Crystal & Space group & System & Method & Remark & Result \\
\hline
wurtzite aluminum nitride & P6$_{3}$mc & Ru$_{\mathrm{Al}}$, charge -2, spin 3/2, about C3v symmetry, nucleus: Al with 4 N at 1.82 to 1.91 Å, 3.27 Å from the atom with the most spin, mean of 3 alike & PBEsol on HSE06 geometries & - & aluminum-27 nuclear quadrupole coupling eQV_zz/h -5.33 MHz; integrated spin magnetization in the atom's Voronoi volume 0.012 electrons \\
α-Al2O3 & R-3c & Nb on Al's site, charge +1, spin 1/2, about C1 symmetry, nucleus: Al with 6 O at 1.84 to 1.99 Å, 3.54 Å from the atom with the most spin & hybrid DFT (HSE06) & - & aluminum-27 nuclear quadrupole coupling eQV_zz/h -3.37 MHz; electric field gradient asymmetry parameter 0.76; integrated spin magnetization in the atom's Voronoi volume 0.005 electrons; s-orbital spin population in the atom's PAW sphere 0.002 electrons; atomic p spin population ρ$_{p}$ (PAW sphere) 0.003 electrons; d-projected spin magnetization within the atom's PAW sphere 0.001 electrons \\
HfO2 & Pca21 & Al on Hf's site next to a vacancy of O, charge +2, spin 1/2, on the O site with 4 Hf at a mean 2.18 Å, about C1 symmetry, nucleus: Al with 6 O at 1.92 to 1.96 Å, part of the defect, 1.93 Å from the atom with the most spin & PBEsol on HSE06 geometries & the electron may be partly the host's own & aluminum-27 nuclear quadrupole coupling eQV_zz/h 2.82 MHz; integrated spin magnetization in the atom's Voronoi volume -0.006 electrons \\
cubic Y2O3 & Ia-3 & Al on Y's site, charge +2, spin 1, on the Y site with 6 O at a mean 2.28 Å, about C2 symmetry, nucleus: Al with 4 O at 1.82 to 1.86 Å, part of the defect, 2.89 Å from the atom with the most spin & r2SCAN on HSE06 geometries & - & aluminum-27 nuclear quadrupole coupling eQV_zz/h -1.94 MHz; integrated spin magnetization in the atom's Voronoi volume -0.011 electrons \\
4H-silicon carbide & - & Al$_{\mathrm{Si}}$-Ge$_{\mathrm{Si}}$ complex, 4H polytype, charge 0, spin 1/2, on the hexagonal site of Si and the hexagonal site of Si, about C1 symmetry, nucleus: Al with 4 C at 1.96 to 2.01 Å, part of the defect, 2.01 Å from the atom with the most spin & DD-PBE0 on HSE06 geometries & probably depends on the cell's size & aluminum-27 nuclear quadrupole coupling eQV_zz/h 6.22 MHz; integrated spin magnetization in the atom's Voronoi volume 0.021 electrons \\
hexagonal boron nitride & - & Al$_{\mathrm{B}}$-N$_{\mathrm{B}}$ complex, at the measured lattice, charge -1, spin 1/2, about C1 symmetry, nucleus: Al with 3 N at 1.80 Å, part of the defect, 2.41 Å from the atom with the most spin & PBEsol on HSE06 geometries & this charge is never the stable one; a lower, rearranged state exists & aluminum-27 nuclear quadrupole coupling eQV_zz/h 6.62 MHz; integrated spin magnetization in the atom's Voronoi volume 0.232 electrons \\